Calculations on an O atom (bonded to 1 In and 2 Ga; 3.53 Å from the defect) at interstitial H (charge -1; as H on metal; nearest metals Ga at 1.8 Å, In at 2.1 Å, In at 2.4 Å, In at 3.3 Å and Ga at 3.5 Å) in amorphous In-Ga oxide (In:Ga = 1:2) with LAK on r2SCAN geometries (remark: such values missed their lab check; a learned potential made the glass; usually not the lowest form at this charge; includes a lasting rearrangement of the glass) yield a NQCC C_Q for ¹⁷O of 4.92 MHz.
With HSE06 on r2SCAN geometries, we obtain for an O atom (bonded to 4 In at 2.11 to 2.28 Å) in amorphous mixed oxide of indium, gallium and zinc in the atomic proportions 5:1:3 (melt-quench model no. 5, without defects) (remark: such values missed their lab check; a learned potential made the glass) a NQCC C_Q for ¹⁷O of 2.05 MHz.
With r2SCAN, we obtain for an O atom (bonded to 1 In, 1 Ga and 1 Zn at 1.87 to 2.03 Å) in amorphous mixed oxide of indium, gallium and zinc in the atomic proportions 3:1:1 (melt-quench model no. 8, without defects) (remark: such values missed their lab check; a learned potential made the glass) a NQCC C_Q for ¹⁷O of 4.68 MHz and an asymmetry parameter of the nuclear quadrupole interaction of 0.34.
Calculations on an O atom (bonded to 2 In and 1 Zn; to 2 In and 2 Zn without the defect; 2.43 Å from the defect) at an O vacancy holding two H (charge 0; as two H on metals; the missing O was bonded to 2 In and 2 Zn; nearest metals Zn at 1.9 Å, In at 2.2 Å, In at 2.5 Å, Zn at 2.7 Å and Zn at 3.6 Å) in amorphous indium zinc oxide with an atomic In:Zn ratio of 1:5 with HSE06 on r2SCAN geometries (remark: such values missed their lab check; a learned potential made the glass) yield a NQCC C_Q for ¹⁷O of 4.75 MHz.
With r2SCAN, we obtain for an O atom (bonded to 1 In and 2 Ga; 3.52 Å from the defect) at an O vacancy with one H 3.4 Å away (charge -1; as H on metal; the missing O was bonded to 3 In and 1 Ga; the metals nearest to the vacant site are In at 1.5 Å, In at 2.0 Å, Ga at 2.2 Å, In at 3.3 Å and Ga at 3.6 Å) in amorphous In-Ga oxide (In:Ga = 1:1) (remark: such values missed their lab check; a learned potential made the glass; metals trap two of the electrons, and in HSE06 such forms are almost never as stable as charge +1) a NQCC C_Q for ¹⁷O of 4.57 MHz and an asymmetry parameter of the nuclear quadrupole interaction of 0.32.
Calculations on an O atom (bonded to 3 In and 1 Ga; 3.38 Å from the defect) at interstitial H (charge -1; as a hydroxyl; nearest metals In at 2.1 Å, In at 2.4 Å, In at 2.4 Å, In at 2.7 Å and In at 2.8 Å) in amorphous indium gallium oxide with an atomic In:Ga ratio of 2:1 with LAK on r2SCAN geometries (remark: such values missed their lab check; a learned potential made the glass; the structure isn't a minimum in HSE06; it may ionize in a larger cell; metals trap two of the electrons, and in HSE06 such forms are almost never as stable as charge +1) yield a NQCC C_Q for ¹⁷O of 2.59 MHz.
Calculations on an O atom (of a hydroxyl; neighbours Zn at 2.04 Å (which has 4 O), In at 2.15 Å (5 O), In at 2.28 Å (4 O); H at 1.005 Å; 1.01 Å from the defect) at interstitial H (charge -1; as a hydroxyl; nearest metals In at 2.4 Å, In at 2.6 Å, Zn at 2.6 Å, Zn at 2.8 Å and Ga at 2.9 Å) in amorphous InGaZnO4 (cooled at 270 K/ps) with r2SCAN (remark: such values missed their lab check; a learned potential made the glass; it may ionize in a larger cell; metals trap two of the electrons, and in HSE06 such forms are almost never as stable as charge +1; includes a lasting rearrangement of the glass; the sign means little, as η is near 1) yield a NQCC C_Q for ¹⁷O of -3.82 MHz and an asymmetry parameter of the nuclear quadrupole interaction of 0.96.
With HSE06 on r2SCAN geometries, we obtain for an O atom (bonded to 3 In at 2.09 to 2.14 Å) in amorphous In2O3 (defect-free, quenched sample 7) (remark: such values missed their lab check; a learned potential made the glass) a NQCC C_Q for ¹⁷O of 4.41 MHz.
Calculations on an O atom (bonded to 3 Ga; 2.43 Å from the defect) at interstitial H (charge -1; as H on metal; nearest metals Ga at 1.7 Å, Ga at 1.8 Å, Ga at 2.7 Å, Ga at 2.9 Å and Zn at 3.2 Å) in amorphous mixed oxide of indium, gallium and zinc in the atomic proportions 1:4:1 with LAK on r2SCAN geometries (remark: such values missed their lab check; a learned potential made the glass; usually not the lowest form at this charge) yield a NQCC C_Q for ¹⁷O of 5.23 MHz.
With HSE06 on r2SCAN geometries, we obtain for an O atom (bonded to 2 Ga and 1 Zn; 3.84 Å from the defect) at an O vacancy holding one H (charge -1; as H on metal; the missing O was bonded to 3 Ga; nearest metals Ga at 1.5 Å, Ga at 1.7 Å, Ga at 2.1 Å, Zn at 3.6 Å and Ga at 3.6 Å) in amorphous Ga-Zn oxide (Ga:Zn = 2:1) (remark: such values missed their lab check; a learned potential made the glass; metals trap two of the electrons) a NQCC C_Q for ¹⁷O of 5.06 MHz.
With r2SCAN, we obtain for an O atom (bonded to 1 In and 2 Ga; 2.96 Å from the defect) at an O vacancy holding two H (charge 0; as two H on metals; the missing O was bonded to 2 In and 2 Ga; nearest metals Ga at 2.2 Å, In at 2.3 Å, In at 2.4 Å, Ga at 2.5 Å and In at 3.4 Å) in amorphous mixed oxide of indium, gallium and zinc in the atomic proportions 2:3:1 (remark: such values missed their lab check; a learned potential made the glass) a NQCC C_Q for ¹⁷O of 5.84 MHz and an asymmetry parameter of the nuclear quadrupole interaction of 0.41.
With HSE06 on r2SCAN geometries, we obtain for an O atom (bonded to 2 Ga and 1 Zn; 2.68 Å from the defect) at an O vacancy (charge 0; the missing O was bonded to 3 Ga; nearest metals Ga at 1.5 Å, Ga at 1.9 Å, Ga at 2.1 Å, Zn at 3.2 Å and Zn at 3.6 Å) in amorphous Ga-Zn oxide (Ga:Zn = 1:1) (remark: such values missed their lab check; a learned potential made the glass; includes a lasting rearrangement of the glass) a NQCC C_Q for ¹⁷O of 6.27 MHz.
With HSE06 on r2SCAN geometries, we obtain for an O atom (bonded to 2 In and 1 Ga; 3.35 Å from the defect) at an O vacancy (charge 0; the missing O was bonded to 1 In and 3 Zn; nearest metals Zn at 1.5 Å, In at 1.9 Å, Zn at 2.3 Å, Zn at 2.5 Å and Zn at 3.7 Å) in amorphous In-Ga-Zn oxide (In:Ga:Zn = 2:1:2) (remark: such values missed their lab check; a learned potential made the glass) a NQCC C_Q for ¹⁷O of 4.12 MHz.
With HSE06 on r2SCAN geometries, we obtain for an O atom (bonded to 3 In and 1 Zn; 2.93 Å from the defect) at an O vacancy (charge +2; the missing O was bonded to 4 In; nearest metals In at 2.3 Å, In at 2.5 Å, In at 2.6 Å, Zn at 3.2 Å and In at 3.4 Å) in amorphous mixed oxide of indium, gallium and zinc in the atomic proportions 4:2:3 (remark: such values missed their lab check; a learned potential made the glass) a NQCC C_Q for ¹⁷O of 3.09 MHz.
With r2SCAN, we obtain for an O atom (bonded to 3 In and 1 Zn; 3.69 Å from the defect) at an O vacancy (charge 0; the missing O was bonded to 3 In; nearest metals In at 1.5 Å, In at 1.9 Å, In at 2.7 Å, In at 2.8 Å and Zn at 2.9 Å) in amorphous indium zinc oxide with an atomic In:Zn ratio of 5:1 (remark: such values missed their lab check; a learned potential made the glass; the sign means little, as η is near 1) a NQCC C_Q for ¹⁷O of -2.14 MHz and an asymmetry parameter of the nuclear quadrupole interaction of 1.
Calculations on an O atom (bonded to 2 In and 2 Zn; 3.41 Å from the defect) at an O vacancy (charge 0; the missing O was bonded to 3 In and 1 Zn; nearest metals In at 2.0 Å, In at 2.1 Å, In at 2.5 Å, Zn at 2.8 Å and In at 3.0 Å) in amorphous In-Zn oxide (In:Zn = 2:1) with LAK on r2SCAN geometries (remark: such values missed their lab check; a learned potential made the glass; it may ionize in a larger cell; the sign means little, as η is near 1) yield a NQCC C_Q for ¹⁷O of -2.28 MHz.